Simulation summary

Q: What does LDA give for tetragonal PbSn4Te5 (space group I4/mmm) (under biaxial strain of +3% in the (100) plane)?
A: The theoretical electronic band gap is 0.00 eV.

Task: estimate the PBE result for orthorhombic ordered Sn0.25Si0.25Ge0.5 (space group Fmm2).
Answer: theoretical electronic band gap 0.00 eV

Task: estimate the HSE06 result for MgCl2 (space group Pnnm).
Answer: theoretical electronic band gap 5.94 eV
Experiment gives MgCl2 (R-3m) a band gap of 9.2 eV.

Task: estimate the PBEsol result for cubic neodymium aluminate (remark: not the ground state).
Answer: theoretical electronic band gap 0.00 eV